| Crystal | Space group | Functional | Theoretical energy band gap [eV] |
|---|---|---|---|
| MgB2N2 | R-3m | HSE06 | 3.03 |
| HfO₆Pb₂Ti | No. 107 | HSE06 | 3.44 |